Calculated properties

crystal; system; functional; remark; transition level above valence band of diamond (+1/0) [eV]
dangling bond on a C atom bonded to three C, near the interface of SiO2 on diamond(111); 0.9 Å into the diamond from interface 1; TASK; "one site in one model; one charge is only metastable; the same calculation in HSE06 failed its lab check on Si and SiC"; -0.61